First-principles data

At the r²SCAN level, an In atom (bonded to 6 O at 2.10 to 2.43 Å) in amorphous In-Ga oxide (In:Ga = 2:1) (defect-free, quenched sample 8) (remark: such values missed their lab check, which had only other elements; a learned potential made the glass) shows a quadrupole coupling C_Q of ¹¹⁵In of -199 MHz and a field-gradient asymmetry η of 0.56.

According to r²SCAN, an In atom (bonded to 5 O and 1 H; to 6 O without the defect; 1.94 Å from the defect) at interstitial H (charge -1; as H on metal; nearest metals In at 1.9 Å, In at 1.9 Å, In at 2.4 Å, In at 3.1 Å and In at 3.2 Å) in a-InGaO (In:Ga = 3:1) (remark: such values missed their lab check, which had only other elements; a learned potential made the glass; usually not the lowest form at this charge) has a quadrupole coupling C_Q of ¹¹⁵In of 163 MHz and a field-gradient asymmetry η of 0.85.

At the LAK on r²SCAN geometries level, an In atom (bonded to 6 O; 2.57 Å from the defect) at interstitial H (charge -1; as a hydroxyl; nearest metals Zn at 2.2 Å, In at 2.3 Å, In at 2.6 Å, In at 2.8 Å and In at 3.4 Å) in a-InZnO (In:Zn = 5:1) (remark: such values missed their lab check, which had only other elements; a learned potential made the glass; it may ionize in a larger cell; metals trap two of the electrons, and in HSE06 such forms are almost never as stable as charge +1) shows a quadrupole coupling C_Q of ¹¹⁵In of 233 MHz.